PBEsol on r²SCAN geometries predicts that the model's 54 O atoms bonded to three Hf in the amorphous HfO2 in a stack of TaN(001)/a-HfO2/TaN(001) stack with 4.8 extra O atoms per nm² (remark: atoms' shifts narrowly missed their lab check; one small model of the interface; the stack has a lower, rebuilt form; the shift's zero is unsure by a few tenths of an eV) has a mean O 1s binding energy shift in the initial-state approximation, relative to the average binding energy in amorphous HfO2 at 3–5.5 Å from the metal of -0.03 eV, a min. initial-state O 1s BE shift vs. the mean BE in a-HfO2, 3–5.5 Å from the metal of -0.63 eV and a max. initial-state O 1s BE shift vs. the mean BE in a-HfO2, 3–5.5 Å from the metal of 0.53 eV.

rev-vdW-DF2 gives adsorbed CHCHCHC on Rh(111) with preadsorbed O at 6.0 atoms/nm² (slab area 1.01 × 10⁻¹⁴ cm² per cell) (remark: this method missed its lab check on clean surfaces) a formation energy (reference species: CH4(g), H2(g)) of 4.67 eV and a shift in adsorption energy vs. the clean surface (positive if weaker) of 0.97 eV.

r²SCAN-D4//ωB97X-D3(BJ) predicts that the F-loss channel giving CHFC⁻ in DEA to gaseous CHF=CF (parent molecule: 1,2-difluorovinyl radical) (remark: not checked against measurements) has a thermochemical threshold at 0 K of 2.76 eV.

PBEsol gives the band of the bend of OH bonded to Si (mixed with the motion of the slab's own bonds; Si-O stretch of OH bonded to Si; 2 modes per cell) at the reacting site before the step O-H* + GaMe3 → O-GaMe2* + CH4 on alpha-cristobalite SiO2 (101) surface carrying 4.9 × 10¹⁴ single silanols/cm² (computational cell 1.6 nm² in area) (remark: not checked against measurements) an absolute IR intensity A per cell (E-field perpendicular to the surface) of 11 km/mol.

r²SCAN+rVV10 with HSE06 band edges predicts that a phosphorus interstitial defect in alpha-arsenic triselenide (remark: a lower state may be missing; a charge may not be stable) has a zero-phonon energy for electron capture at a centre of charge 0 of 1.14 eV.

HSE06 on r²SCAN+rVV10 geometries predicts that polar orthorhombic (Pca21) Hf0.5Zr0.5O2 with Cd on 6.25% of the cation sites and compensating vacancies on 3.12% of the O sites (stress-free, one quasi-random Hf15Zr15Cd2O62 cell, uniform polarization reversal through the tetragonal structure) has a calculated band gap (at the transition state) of 4.96 eV.

r²SCAN with HSE06 band edges gives vanadium at the zirconium position in monoclinic zirconia (space group P2_1/c) (remark: such peaks were too low in GaN; this method missed its lab check on levels) an Eem (radiative h⁺ capture, initial charge -1) of 1.91 eV.

LAK on r²SCAN geometries gives a Ga atom (bonded to 4 O; to 5 O without the defect; 2.87 Å from the defect) at an O vacancy holding one H (charge +1; as H on metal; the missing O was bonded to 2 In and 1 Ga; nearest metals In at 2.0 Å, In at 2.2 Å, Ga at 2.9 Å, In at 3.3 Å and In at 3.9 Å) in amorphous oxide with a metal composition of In:Ga:Zn = 4:1:1 (remark: such values missed their lab check; a learned potential made the glass; includes a lasting rearrangement of the glass) a ⁷¹Ga NMR quadrupolar coupling parameter C_Q of -25.2 MHz.